- Ta substituting for Ru at the Σ3 (112)[11̄0] symmetric tilt grain boundary in CsCl-type RuAl, 1.15 solute atoms per nm²: r2SCAN (remark: not checked against measurements) segregation energy from the same sort of site in bulk RuAl (negative if bound) (most stable site) -0.72 eV